When rhombohedral Ti2Mo3(11-20) (space group R-3m, no. 166) (8.8 Å film) is calculated with r2SCAN, the surface energy is 2.5 J/m².
When a neutral Mo vacancy in TaNb2W2Mo (space group Amm2) (24-atom cell, from the pure elements) is calculated with r2SCAN+SOC, the defect formation energy is 3.8 eV.
We ran WC on tetragonal CaAg2Ga2(1 0 0) (space group P4/nmm, no. 129) (4.3 Å film) (remark: doubtful) and found that its density of states within about 0.2 eV of the Fermi level is 0.673 states/eV per atom.
When a neutral Te-on-Sb antisite in Ag2SnSbTe4 (space group P2/m) (32-atom cell) is calculated with r2SCAN, the mean outward shift of the defect site's first shell of neighbours is 0.030 Å and the largest shift of a host atom is 0.035 Å.
We ran PBEsol on tetragonal Tm2Au2In(1 0 0) (space group P4/mbm, no. 127) (3.9 Å film) and found that its surface energy is 1.1 J/m².
When Pd at the Pt position (Pd_Pt) in L12-ordered CoPt3 (1 in 24) is calculated with r2SCAN+rVV10, the density of states within about 0.4 eV of the Fermi level is 0.788 states/eV per atom, the spin polarisation near the Fermi level is -18.18 %, the net spin moment of the cell is 23.56 μB and the largest spin moment on one atom is 2.278 μB.
When cubic ZrNbCo4 (space group F-43m, no. 216) is calculated with rMS-RPBEl, the density of states within about 0.4 eV of the Fermi level is 1.124 states/eV per atom, the spin polarisation near the Fermi level is 10.66 % and the largest spin moment on one atom is 1.245 μB.
We ran HSE06 on Ga at the Co position (Ga_Co) (site 2 of 2) in orthorhombic RhCo2Ni3Al6 (space group Amm2, no. 38) (1 in 4) and found that its density of states within about 0.4 eV of the Fermi level is 0.249 states/eV per atom, its spin polarisation near the Fermi level is -5.01 %, its net spin moment of the cell is 4.115 μB and its largest spin moment on one atom is 1.571 μB.
We ran r2SCAN+rVV10 on the (001) surface of Fe4Pt3Pd2 (space group C2/m) (7.7 Å film) and found that its work function is 4.9 eV.
When rhombohedral Ti2Au2C(10-11) (space group R-3m, no. 166) (10.5 Å film) is calculated with HISS (remark: doubtful: it includes the strain energy of another functional's geometry), the surface energy is 1.7 J/m².
When monoclinic Pt2SSe2Te (space group P21, no. 4) is calculated with r2SCAN, the hole mass (harmonic mean over directions) is 0.729 m_e.
We ran SOGGA on a neutral vacant Sb site (Va_Sb) in orthorhombic La5Ge2Sb (space group Fmmm, no. 69) (32-atom cell, from the pure elements) (remark: doubtful: it includes the strain energy of another functional's geometry) and found that its defect formation energy is 3.8 eV.